crystal  case  functional  remark  result
amorphous InGaZnO4 cooled from the melt at 270 K/ps  O atom (bonded to 1 In, 1 Ga and 1 Zn; 3.46 Å from the defect) at interstitial H (charge -1; as a hydroxyl; nearest metals Zn at 2.5 Å, Ga at 2.6 Å, Zn at 2.6 Å, Ga at 2.8 Å and In at 2.8 Å)  r2SCAN  such values missed their lab check; a learned potential made the glass; it may ionize in a larger cell; metals trap two of the electrons, and in HSE06 such forms are almost never as stable as charge +1  quadrupole coupling C_Q of ¹⁷O 5.18 MHz; field-gradient asymmetry η 0.41
In-Ga-Zn oxide (amorphous, 2:2:1 metal atomic ratio)  O atom (of a hydroxyl; neighbours Zn at 2.08 Å (which has 4 O), Zn at 2.08 Å (5 O), In at 2.18 Å (5 O); H at 0.988 Å; 0.99 Å from the defect) at interstitial H (charge +1; as a hydroxyl; nearest metals Zn at 2.5 Å, Zn at 2.6 Å, Ga at 2.7 Å, In at 2.7 Å and In at 2.9 Å)  r2SCAN  such values missed their lab check; a learned potential made the glass  quadrupole coupling C_Q of ¹⁷O -5.05 MHz; field-gradient asymmetry η 0.77
amorphous In-Ga-Zn oxide (In:Ga:Zn = 1:1:4)  O atom (bonded to 1 Ga and 3 Zn; 2.81 Å from the defect) at interstitial H (charge -1; as H on metal; nearest metals Zn at 1.7 Å, Zn at 1.8 Å, Zn at 2.2 Å, Zn at 2.7 Å and Zn at 2.9 Å)  r2SCAN  such values missed their lab check; a learned potential made the glass; usually not the lowest form at this charge  quadrupole coupling C_Q of ¹⁷O -1.36 MHz; field-gradient asymmetry η 0.55
In-Ga-Zn oxide (amorphous, 2:1:2 metal atomic ratio)  O atom (bonded to 2 Ga and 2 Zn; 3.50 Å from the defect) at an O vacancy (charge 0; the missing O was bonded to 1 In, 1 Ga and 1 Zn; nearest metals Ga at 1.5 Å, Zn at 1.6 Å, In at 2.2 Å, Zn at 3.3 Å and Zn at 3.4 Å)  LAK on r2SCAN geometries  such values missed their lab check; a learned potential made the glass  quadrupole coupling C_Q of ¹⁷O -3.07 MHz
amorphous In-Ga-Zn oxide (In:Ga:Zn = 1:4:1)  O atom (bonded to 2 In and 1 Ga at 1.84 to 2.24 Å), defect-free, quenched sample 1  LAK on r2SCAN geometries  such values missed their lab check; a learned potential made the glass  quadrupole coupling C_Q of ¹⁷O 5.03 MHz
In-Ga-Zn oxide (amorphous, 2:1:1 metal atomic ratio)  O atom (neighbours Zn at 1.95 Å (which has 4 O), Zn at 2.01 Å (4 O), In at 2.04 Å (4 O), Zn at 2.34 Å (5 O); 3.06 Å from the defect) at an O vacancy (charge 0; the missing O was bonded to 3 In and 1 Zn; nearest metals Zn at 1.7 Å, In at 2.1 Å, In at 2.1 Å, In at 2.6 Å and In at 3.5 Å)  HSE06 on r2SCAN geometries  such values missed their lab check; a learned potential made the glass  quadrupole coupling C_Q of ¹⁷O -2.54 MHz; field-gradient asymmetry η 0.42
In-Ga-Zn oxide (amorphous, 10:1:1 metal atomic ratio)  O atom (bonded to 2 In, 1 Ga and 1 Zn at 1.89 to 2.26 Å), quenched structure 2, no defects  r2SCAN  such values missed their lab check; a learned potential made the glass  quadrupole coupling C_Q of ¹⁷O 2.25 MHz; field-gradient asymmetry η 0.54
In-Ga-Zn oxide (amorphous, 3:1:2 metal atomic ratio)  O atom (bonded to 3 In and 1 Zn; to 2 In and 1 Zn without the defect; 2.89 Å from the defect) at an O vacancy (charge +2; the missing O was bonded to 1 In and 3 Zn; nearest metals Zn at 2.2 Å, In at 2.3 Å, Zn at 2.5 Å, Zn at 2.5 Å and Zn at 3.4 Å)  r2SCAN  such values missed their lab check; a learned potential made the glass  quadrupole coupling C_Q of ¹⁷O 3.69 MHz; field-gradient asymmetry η 0.59
Ga-Zn-O in the amorphous phase (Ga:Zn at. ratio 1:1)  O atom (bonded to 1 Ga and 3 Zn; 2.78 Å from the defect) at an O vacancy holding two H (charge +2; as one H on metal and a hydroxyl; the missing O was bonded to 2 Ga and 1 Zn; nearest metals Ga at 1.7 Å, Ga at 2.1 Å, Zn at 2.2 Å, Zn at 3.3 Å and Zn at 3.5 Å)  r2SCAN  such values missed their lab check; a learned potential made the glass  quadrupole coupling C_Q of ¹⁷O -2.50 MHz; field-gradient asymmetry η 0.85
In-Ga-O in the amorphous phase (In:Ga at. ratio 1:1)  O atom (bonded to 2 In and 2 Ga at 1.86 to 2.52 Å), quenched structure 2, no defects  HSE06 on r2SCAN geometries  such values missed their lab check; a learned potential made the glass  quadrupole coupling C_Q of ¹⁷O 4.54 MHz
amorphous In-Zn oxide (In:Zn = 1:3)  O atom (bonded to 1 In and 3 Zn; 3.68 Å from the defect) at interstitial H (charge -1; as a hydroxyl; nearest metals Zn at 2.0 Å, Zn at 2.2 Å, Zn at 2.6 Å, In at 2.6 Å and Zn at 2.7 Å)  r2SCAN  such values missed their lab check; a learned potential made the glass; it may ionize in a larger cell; metals trap two of the electrons, and in HSE06 such forms are almost never as stable as charge +1  quadrupole coupling C_Q of ¹⁷O 3.20 MHz; field-gradient asymmetry η 0.77
amorphous In2O3  O atom (bonded to 3 In; 3.96 Å from the defect) at an O vacancy holding two H (charge 0; as two H on metals; the missing O was bonded to 4 In; nearest metals In at 2.1 Å, In at 2.4 Å, In at 2.7 Å, In at 2.8 Å and In at 3.5 Å)  r2SCAN  such values missed their lab check; a learned potential made the glass; includes a lasting rearrangement of the glass  quadrupole coupling C_Q of ¹⁷O 4.76 MHz; field-gradient asymmetry η 0.64
amorphous In-Ga-Zn oxide (In:Ga:Zn = 4:1:1)  O atom (neighbours Zn at 1.93 Å (which has 4 O), In at 2.07 Å (5 O), In at 2.16 Å (5 O); 2.56 Å from the defect) at interstitial H (charge -1; as H on metal; nearest metals In at 1.9 Å, Zn at 2.0 Å, In at 2.0 Å, Ga at 3.2 Å and In at 3.5 Å)  HSE06 on r2SCAN geometries  such values missed their lab check; a learned potential made the glass; usually not the lowest form at this charge; the sign means little, as η is near 1  quadrupole coupling C_Q of ¹⁷O 3.21 MHz; field-gradient asymmetry η 0.87
In-Ga-Zn oxide (amorphous, 1:1:2 metal atomic ratio)  O atom (bonded to 2 In, 1 Ga and 1 Zn; 2.93 Å from the defect) at an O vacancy holding one H (charge -1; as H on metal; the missing O was bonded to 1 In, 1 Ga and 2 Zn; nearest metals Zn at 2.1 Å, In at 2.3 Å, Zn at 2.3 Å, Ga at 2.5 Å and Ga at 3.4 Å)  r2SCAN  such values missed their lab check; a learned potential made the glass; metals trap two of the electrons, and in HSE06 such forms are almost never as stable as charge +1; includes a lasting rearrangement of the glass  quadrupole coupling C_Q of ¹⁷O -3.87 MHz; field-gradient asymmetry η 0.36
amorphous In-Zn oxide (In:Zn = 1:1)  O atom (neighbours Zn at 1.97 Å (which has 4 O), Zn at 2.04 Å (4 O), In at 2.09 Å (5 O), In at 2.18 Å (6 O); 2.69 Å from the defect) at an O vacancy holding one H (charge +1; as H on metal; the missing O was bonded to 2 In and 1 Zn; nearest metals In at 2.0 Å, Zn at 2.1 Å, In at 2.2 Å, In at 3.1 Å and Zn at 3.7 Å)  r2SCAN  such values missed their lab check; a learned potential made the glass  quadrupole coupling C_Q of ¹⁷O 3.76 MHz; field-gradient asymmetry η 0.25
In-Zn-O in the amorphous phase (In:Zn at. ratio 2:1)  O atom (bonded to 4 In at 2.09 to 2.17 Å), quenched structure 2, no defects  r2SCAN  such values missed their lab check; a learned potential made the glass  quadrupole coupling C_Q of ¹⁷O 0.76 MHz; field-gradient asymmetry η 0.31
amorphous form of Ga2O3  O atom (bonded to 3 Ga; 2.80 Å from the defect) at an O vacancy holding one H (charge +1; as H on metal; the missing O was bonded to 3 Ga; nearest metals Ga at 1.9 Å, Ga at 2.2 Å, Ga at 2.3 Å, Ga at 3.3 Å and Ga at 3.7 Å)  LAK on r2SCAN geometries  such values missed their lab check; a learned potential made the glass  quadrupole coupling C_Q of ¹⁷O 6.56 MHz
In-Zn-O in the amorphous phase (In:Zn at. ratio 1:5)  O atom (bonded to 1 In and 3 Zn; 3.88 Å from the defect) at interstitial H (charge +1; as a hydroxyl; nearest metals Zn at 2.4 Å, Zn at 2.4 Å, Zn at 2.6 Å, Zn at 2.7 Å and Zn at 2.7 Å)  r2SCAN  such values missed their lab check; a learned potential made the glass  quadrupole coupling C_Q of ¹⁷O -2.94 MHz; field-gradient asymmetry η 0.29
Ga-Zn-O in the amorphous phase (Ga:Zn at. ratio 1:2)  O atom (bonded to 1 Ga and 3 Zn; 3.22 Å from the defect) at interstitial H (charge +1; as a hydroxyl; nearest metals Ga at 2.4 Å, Zn at 2.5 Å, Zn at 2.6 Å, Ga at 2.8 Å and Zn at 3.1 Å)  LAK on r2SCAN geometries  such values missed their lab check; a learned potential made the glass  quadrupole coupling C_Q of ¹⁷O 2.21 MHz
amorphous In-Ga-Zn oxide (In:Ga:Zn = 5:1:3)  O atom (bonded to 1 In, 1 Ga and 1 Zn; to 2 In, 1 Ga and 1 Zn without the defect; 3.28 Å from the defect) at interstitial H (charge +1; as a hydroxyl; nearest metals Zn at 2.6 Å, In at 2.8 Å, Zn at 2.8 Å, In at 2.9 Å and Ga at 3.0 Å)  HSE06 on r2SCAN geometries  such values missed their lab check; a learned potential made the glass; includes a lasting rearrangement of the glass  quadrupole coupling C_Q of ¹⁷O 4.77 MHz
In-Ga-Zn oxide (amorphous, 3:1:1 metal atomic ratio)  O atom (bonded to 1 In and 2 Ga at 1.83 to 2.07 Å), quenched structure 3, no defects  LAK on r2SCAN geometries  such values missed their lab check; a learned potential made the glass  quadrupole coupling C_Q of ¹⁷O 4.44 MHz
In-Ga-Zn oxide (amorphous, 1:3:6 metal atomic ratio)  O atom (bonded to 1 In, 1 Ga and 1 Zn; 2.72 Å from the defect) at interstitial H (charge -1; as H on metal; nearest metals Ga at 1.7 Å, Zn at 1.8 Å, Ga at 2.2 Å, Ga at 2.6 Å and In at 3.5 Å)  LAK on r2SCAN geometries  such values missed their lab check; a learned potential made the glass; usually not the lowest form at this charge; the sign means little, as η is near 1  quadrupole coupling C_Q of ¹⁷O 4.38 MHz
In-Ga-Zn oxide (amorphous, 1:3:2 metal atomic ratio)  O atom (bonded to 1 In, 1 Ga and 1 Zn; 2.87 Å from the defect) at an O vacancy (charge +2; the missing O was bonded to 1 In, 1 Ga and 2 Zn; nearest metals In at 2.4 Å, Zn at 2.5 Å, Zn at 2.8 Å, Ga at 3.0 Å and Ga at 3.3 Å)  LAK on r2SCAN geometries  such values missed their lab check; a learned potential made the glass  quadrupole coupling C_Q of ¹⁷O 4.54 MHz
In-Ga-Zn oxide (amorphous, 1:2:1 metal atomic ratio)  O atom (bonded to 1 In and 2 Ga; 2.95 Å from the defect) at an O vacancy holding one H (charge -1; as H on metal; the missing O was bonded to 3 In and 1 Ga; nearest metals Ga at 2.3 Å, In at 2.3 Å, In at 2.4 Å, In at 2.5 Å and Zn at 3.1 Å)  r2SCAN  such values missed their lab check; a learned potential made the glass; it may ionize in a larger cell; metals trap two of the electrons, and in HSE06 such forms are almost never as stable as charge +1; includes a lasting rearrangement of the glass  quadrupole coupling C_Q of ¹⁷O 5.07 MHz; field-gradient asymmetry η 0.42
In-Zn-O in the amorphous phase (In:Zn at. ratio 1:2)  O atom (bonded to 2 In and 2 Zn at 2.02 to 2.14 Å), quenched structure 1, no defects  r2SCAN with semicore states  such values missed their lab check; a learned potential made the glass  quadrupole coupling C_Q of ¹⁷O -1.82 MHz
In-Ga-Zn oxide (amorphous, 3:2:1 metal atomic ratio)  O atom (bonded to 2 In and 2 Ga at 1.87 to 2.39 Å), quenched structure 1, no defects  r2SCAN with semicore states  such values missed their lab check; a learned potential made the glass  quadrupole coupling C_Q of ¹⁷O 2.50 MHz
In-Ga-O in the amorphous phase (In:Ga at. ratio 1:5)  O atom (bonded to 3 Ga; 3.36 Å from the defect) at interstitial H (charge -1; as H on metal; nearest metals Ga at 1.7 Å, In at 2.0 Å, Ga at 3.1 Å, Ga at 3.2 Å and Ga at 3.2 Å)  LAK on r2SCAN geometries  such values missed their lab check; a learned potential made the glass; usually not the lowest form at this charge; includes a lasting rearrangement of the glass  quadrupole coupling C_Q of ¹⁷O 4.26 MHz
In-Ga-O in the amorphous phase (In:Ga at. ratio 1:2)  O atom (of a hydroxyl; neighbours In at 2.09 Å (which has 5 O), In at 2.15 Å (6 O); H at 0.977 Å; 0.98 Å from the defect) at an O vacancy holding two H (charge +2; as one H on metal and a hydroxyl; the missing O was bonded to 1 In and 2 Ga; nearest metals Ga at 1.8 Å, In at 2.1 Å, Ga at 2.2 Å, In at 3.3 Å and Ga at 3.6 Å)  r2SCAN  such values missed their lab check; a learned potential made the glass; the structure isn't a minimum in HSE06; the sign means little, as η is near 1  quadrupole coupling C_Q of ¹⁷O 6.20 MHz; field-gradient asymmetry η 0.78